Ru3CoAgAl4 [Fmm2], +3.6% biaxial strain in the (001) plane, other dimensions held
functional: r2SCAN meta-GGA
total magnetic moment per atom: 0.3 μB/atom

C16H24Br4CuN2 [C2]
functional: HSE06+D3
total magnetic moment per atom: 0.0 μB/atom

Co3Al4 [I4/mmm], +1.5% biaxial strain in the (001) plane
functional: r2SCAN meta-GGA
total magnetic moment per atom: 0.5 μB/atom

K2VCl3F [Immm], spins alternating (110) planes
functional: optB88-vdW
total magnetic moment per atom: 0.0 μB/atom

ZnCuAl4O8 [F-43m], at 8 GPa
functional: mBEEF
total magnetic moment per atom: 0.1 μB/atom

FeCuGa2 [P4/mmm]
functional: DFT-LDA
remark: doubtful: it relaxed to a cell whose proportions differ from the given one's by over 8%
total magnetic moment per atom: 0.0 μB/atom

VSn2Se6 [C2/m], +1% uniaxial strain along [010]
functional: r2SCAN+D3(BJ)
remark: doubtful: the k-mesh, or the interpolation on it, may be too coarse
total magnetic moment per atom: 0.1 μB/atom

NpSe2 [P4/nmm]
functional: WC
total magnetic moment per atom: 1.3 μB/atom

Fe6GaSi [P-6m2]
functional: r2SCAN meta-GGA
total magnetic moment per atom: 1.8 μB/atom

InMnGaH6 [P312]
functional: HSE06 hybrid DFT
total magnetic moment per atom: 0.1 μB/atom

Ti4CoCu8Al3 [P4/mmm]
functional: DFT (PBEsol)
total magnetic moment per atom: 0.2 μB/atom

In2PbFeCl6 [R-3], -2.4% uniaxial strain along [11-20]
functional: MS-B86bl
total magnetic moment per atom: 0.4 μB/atom